## La₄SbO₄I [C2/m, #12]
r2SCAN results
net magnetization: 0.0 μB per atom